First-principles data

trigonal Al2 C4 Ta3 Ti3 [#156], biaxial ε∥ = -0.5%, (10-10) plane
functional: PBE
DOS within ~0.4 eV of EF: 0.314 states/eV per atom
strain energy: 0.985 meV per atom
mean in-plane stress σ∥ (positive = tensile): -2.053 GPa